Simulation summary

GeAsSe (#52), Ru interstitial / r2SCAN+rVV10 (remark: the guest may have taken a host atom's site) / distance from the Ru atom to its nearest neighbour, Ge (charge -2): 2.32 Å
alpha-germanium telluride, Ru interstitial / r2SCAN+rVV10 / distance from the Ru atom to its nearest neighbour, Ge (charge +1): 2.46 Å / distance from the Ru atom to its nearest neighbour, Ge (charge -1): 2.47 Å / distance from the Ru atom to its nearest neighbour, Ge (charge -2): 2.43 Å